First-principles data

rev-vdW-DF2 gives adsorbed HF on Ir(211) with preadsorbed F at 14.6 atoms/nm² (periodic surface cell of 1.09 square nanometres) (remark: an adsorbed state may be short-lived; the layer has a lower arrangement that the search missed) a r(F–H) within the adsorbate of 0.94 Å. rev-vdW-DF2 predicts that HF adsorbed on Ru(0001) has a r(F–H) within the adsorbate of 0.95 Å.